{"compound": "nickel adatom on a free-standing trigonal-prismatic (2H) WSe2 monolayer", "method": "dielectric-dependent range-separated hybrid r²SCAN", "remark": "such values missed their lab check", "transition level above valence band (+1/0) [eV]": 0.46, "transition level below conduction band (+1/0) [eV]": 2.12, "transition level relative to the vacuum level (+1/0) [eV]": -5.31}
{"compound": "extra Mg atom in OSG (SiCOH) with a CH3:Si ratio of 1:3", "system": "mean over the most stable site of each cell", "method": "r2SCAN meta-GGA", "remark": "not checked against measurements; the glass is a bond-switching model", "transition level above valence band (+2/0) [eV]": 3.28}
{"compound": "cubic SrTiO3", "space_group": "Pm-3m", "system": "C on Ti's site", "method": "HSE06 hybrid DFT", "remark": "the carriers may be the host's own; a charge may not be stable; the host's gap is unsure", "transition level above valence band (+4/0) [eV]": 1.03, "transition level below conduction band (+4/0) [eV]": 2.30}
{"compound": "YAG (YAG)", "space_group": "No. 230", "system": "point defect Ge_Y", "method": "r²SCAN with HSE06 band edges", "remark": "the host's gap may be too narrow; this method missed its lab check", "transition level above valence band (+1/-1) [eV]": 3.23, "transition level below conduction band (+1/-1) [eV]": 3.02}
{"compound": "rutile magnesium fluoride", "space_group": "No. 136", "system": "point defect B_i", "method": "DD-RSH-CAM", "remark": "a lower state may be missing; the host's gap may be too wide; this method missed its lab check", "transition level above valence band (+3/+1) [eV]": 9.13, "transition level below conduction band (+3/+1) [eV]": 5.08, "transition level above valence band (+1/0) [eV]": 11.05, "transition level below conduction band (+1/0) [eV]": 3.15, "transition level above valence band (0/-1) [eV]": 11.32, "transition level below conduction band (0/-1) [eV]": 2.89}
{"compound": "CuAu-ordered GaAlAs2", "space_group": "P-4m2", "system": "Zr on Ga's site, an ordered alloy", "method": "G₀W₀@r²SCAN + r²SCAN relaxation energies", "remark": "less sure for a partly filled d or f shell; not converged with the cell's size; not checked against measurements", "transition level above valence band (+1/0) [eV]": 1.40}
{"compound": "wurtzite GaN", "space_group": "P63mc", "system": "Re on Ga's site, net spin 0 μB at charge +4 and 1 μB at charge +3", "method": "HSE06 hybrid DFT", "remark": "an unsure charge correction", "transition level above valence band (+4/+3) [eV]": 0.20, "transition level below conduction band (+4/+3) [eV]": 3.02}
{"compound": "ordered Ge0.25Si0.75", "space_group": "No. 115", "system": "point defect Al_i, atomically ordered alloy", "method": "DD-RSH-CAM + a hydrogenic model with r²SCAN's band mass", "remark": "a lower state may be missing; this method missed its lab check", "transition level above valence band (+1/0) [eV]": 0.87, "transition level below conduction band (+1/0) [eV]": 0.03}
{"compound": "zinc blende boron nitride", "system": "point defect P_B", "method": "G₀W₀@r²SCAN + r²SCAN relaxation energies", "remark": "the host's gap may be too narrow; not converged with the cell's size; not checked against measurements", "transition level above valence band (+1/0) [eV]": 4.83}
{"compound": "LiNbO3-type lithium tantalate", "system": "point defect Mo_Li", "method": "r²SCAN with HSE06 band edges", "remark": "less sure for a partly filled d or f shell; the host's gap is unsure", "transition level above valence band (+3/+2) [eV]": 3.12, "transition level below conduction band (+3/+2) [eV]": 2.32, "transition level above valence band (+2/+1) [eV]": 4.21, "transition level below conduction band (+2/+1) [eV]": 1.23, "transition level above valence band (+1/-1) [eV]": 4.41, "transition level below conduction band (+1/-1) [eV]": 1.03}
{"compound": "B-Ta2O5", "space_group": "C2/c", "system": "Ca on Ta's site", "method": "HSE06 hybrid DFT", "remark": "a charge may not be stable; the host's gap is unsure", "transition level above valence band (-1/-2) [eV]": 1.32, "transition level below conduction band (-1/-2) [eV]": 3.44, "transition level above valence band (-2/-3) [eV]": 1.54, "transition level below conduction band (-2/-3) [eV]": 3.22}
{"compound": "substitutional Ta on the Mo site with an adjacent H adatom in freestanding single-layer 2H-MoSe2", "method": "dielectric-dependent range-separated hybrid r²SCAN", "remark": "the same atoms are lower as another defect; such values missed their lab check", "transition level above valence band (+1/0) [eV]": -0.04, "transition level below conduction band (+1/0) [eV]": 2.47, "transition level relative to the vacuum level (+1/0) [eV]": -6.02, "transition level above valence band (0/-1) [eV]": 2.09, "transition level below conduction band (0/-1) [eV]": 0.35, "transition level relative to the vacuum level (0/-1) [eV]": -3.90}
{"compound": "C-type scandium oxide", "system": "(V_O + V_Sc) complex, lowest-energy configuration for each charge state", "method": "DD-r²SCAN", "remark": "not checked against measurements", "transition level above valence band (-2/-3) [eV]": 6.06, "pressure coefficient of the transition level's height above the valence band (-2/-3) [meV/GPa]": 15, "pressure coefficient of the transition level's depth below the conduction band (-2/-3) [meV/GPa]": -7}
{"compound": "zinc-blende CdS", "space_group": "F-43m", "system": "interstitial Cr", "method": "DD-RSH-CAM", "remark": "a lower state may be missing; less sure for a partly filled d or f shell; this method missed its lab check", "transition level above valence band (+2/+1) [eV]": 1.72, "transition level below conduction band (+2/+1) [eV]": 0.96}
{"compound": "interstitial O in amorphous In-Ga-Zn oxide (In:Ga:Zn = 4:2:3)", "system": "mean over sites", "method": "r2SCAN meta-GGA", "remark": "a learned potential made the glass; not checked against measurements, and a related check on crystals missed", "transition level above valence band (0/-2) [eV]": 0.51}
{"compound": "monoclinic HfO2", "space_group": "P21/c", "system": "interstitial Ti, net spin 0 μB at charge +2 and 1 μB at charge +1", "method": "HSE06 hybrid DFT", "remark": "the spin is unsure", "transition level above valence band (+2/+1) [eV]": 4.15, "transition level below conduction band (+2/+1) [eV]": 1.57}
{"compound": "Ir substitutional at the Pt site of freestanding single-layer 1T-PtSe2", "method": "HSE06 hybrid DFT", "remark": "such values missed their lab check", "transition level above valence band (+1/0) [eV]": -0.20, "transition level below conduction band (+1/0) [eV]": 2.18, "transition level relative to the vacuum level (+1/0) [eV]": -6.33, "transition level above valence band (0/-1) [eV]": 0.60, "transition level below conduction band (0/-1) [eV]": 1.38, "transition level relative to the vacuum level (0/-1) [eV]": -5.53}
{"compound": "magnesium aluminate spinel", "space_group": "No. 227", "system": "point defect Ge_Mg", "method": "DD-RSH-CAM", "remark": "the host's gap may be too wide", "transition level above valence band (+2/0) [eV]": 6.24, "transition level below conduction band (+2/0) [eV]": 3.00}
{"compound": "an extra Sn atom in amorphous sp²-bonded BN", "system": "mean over cells' lowest sites", "method": "HSE06 on r²SCAN geometries", "remark": "not checked against measurements; the glass is a bond-switching model; the guest binds to a flaw of the glass in some cells; an electronic state is unsure; this method may prefer other sites", "transition level above valence band (+2/0) [eV]": 1.79}
{"compound": "rutile GeO2", "space_group": "P42/mnm", "system": "W on Ge's site, in its lowest form at each charge", "method": "r2SCAN meta-GGA", "remark": "one charge would lose its carrier to a band; not checked against measurements", "transition level above valence band (+1/0) [eV]": 2.61, "pressure coefficient of the transition level's height above the valence band (+1/0) [meV/GPa]": 9, "pressure coefficient of the transition level's depth below the conduction band (+1/0) [meV/GPa]": 43}
{"compound": "InGaZnO4 (IGZO)", "space_group": "No. 10", "system": "(Ga_Zn + V_O) complex, cations ordered, O site, first shell of 3 In + 1 Zn with mean distance 2.12 Å, m_tot = 1 μB at q = +2 and 0 μB at q = +1, metastable (not lowest-energy) state at q = +1", "method": "DD-r²SCAN", "remark": "one charge is never the lowest (negative U); the pair isn't bound at some charges", "transition level above valence band (+2/+1) [eV]": 2.76, "transition level below conduction band (+2/+1) [eV]": 1.33}
{"compound": "S_ad on free-standing puckered single-layer SnS", "method": "r²SCAN+rVV10 + spin-orbit coupling", "remark": "one charge is never the lowest in HSE06 (negative U); such values missed their lab check", "transition level above valence band (+1/0) [eV]": -0.14, "transition level below conduction band (+1/0) [eV]": 1.93, "transition level relative to the vacuum level (+1/0) [eV]": -5.11, "transition level above valence band (0/-1) [eV]": 1.51, "transition level below conduction band (0/-1) [eV]": 0.28, "transition level relative to the vacuum level (0/-1) [eV]": -3.46}
{"compound": "thallium interstitial in amorphous InGaZnO4", "system": "mean over the most stable site of each cell", "method": "PBEsol on r²SCAN geometries", "remark": "not checked against measurements; a learned potential made the glass; charge or spin leaves the guest in some cells; this method may prefer other sites; a charge between them is left out, as it didn't stay on the guest", "transition level above valence band (+3/+1) [eV]": 0.26}
{"compound": "3C-silicon carbide", "space_group": "No. 216", "system": "point defect Be_Si", "method": "G₀W₀@r²SCAN + r²SCAN relaxation energies", "remark": "not converged with the cell's size; not checked against measurements", "transition level above valence band (-1/-2) [eV]": 1.33, "measured": "SiC (6H, P63mc): defect level above the valence band = 0.6 eV (for Be, acceptor, second level, thermal ionisation)"}